Computed values

1. ordered InP<sub>0.5</sub>Sb<sub>0.5</sub> (space group #160), silicon-for-phosphorus substitution (Si<sub>P</sub>), doped with 25% silicon: MS2 DOS near E<sub>F</sub> (about ±0.4 eV) 0.185 states/eV per atom
2. A-lanthanum oxide, (0001) slab, 12.4 Å thick film: DFT (LDA) IP 5.95 eV
3. molybdenum diphosphide (MoP<sub>2</sub>) (space group #36): PET-OMAD-S (machine-learned potential) average volume per atom 14.3 Å³ per atom
4. NiTeSe (space group #156), iron-for-nickel substitution (Fe<sub>Ni</sub>), substitution level 1/9: rev-vdW-DF2 ΔE<sub>sub</sub> 0.32 eV
5. TiTaRu<sub>2</sub> (space group #123), (110) slab, 4.3 Å thick film: WC E<sub>vac</sub> − E<sub>F</sub> 4.18 eV
6. silver oxide (Ag<sub>2</sub>O), (111)-oriented slab, thickness t ≈ 8 Å: DFT (LDA) a 6.561 Å, average nearest-neighbor distance 2.021 Å, thickness between the outermost atoms 6.677 Å
7. Ta2WCN2(010) surface (space group Amm2), 4.4 Å thick layer: vdW-DF E<sub>vac</sub> − E<sub>F</sub> 3.92 eV
8. Ti<sub>2</sub>Co<sub>3</sub>Al<sub>3</sub> (space group #160), (11-20) slab, 4.1 Å thick film: DFT-r2SCAN (remark: doubtful) net spin moment 0.68 μB/atom